Simulation summary

When Ni_i in rhombohedral AlF3 is calculated with DFT-HSE06, the shortest Ni–F bond length, q = +2 is 2.02 Å, the shortest Ni–F bond length, q = +1 is 2.04 Å, the shortest Ni–F bond length, q = -1 is 1.81 Å and the shortest Ni–F bond length, q = -2 is 1.98 Å.